First-principles data

Compound; Space group; Functional; Bulk modulus B [GPa]
NaCuTe; P63/mmc; r2SCAN+rVV10; 38
V3GaSi5; P3121; r²SCAN; 179
ScHf3C4; I4/m; r²SCAN; 222
Ti15SiO32; P1; r2SCAN+U; 198
Co7AuAs16O48; P1; r2SCAN+U; 157
ordered Cs0.5Rb0.5Sc3Hf4N8; P2/m; r²SCAN; 187
SrNdGaO4; Aem2; r²SCAN; 147
AcVO4; I41/amd; r²SCAN; 106
Sc3MoO6; R-3; r2SCAN+U; 185
KZr2N3; P-3m1; r²SCAN; 138
selenium(IV) oxide (SeO2); P42/mbc; r2SCAN+rVV10; 32
H6SiC2P2O6; P63; r2SCAN+rVV10; 22